Simulation summary

MS0 run on Cd1 Cu1 Lu1 (#194) finished: density of states within about 0.2 eV of the Fermi energy = 0.597 states/eV per atom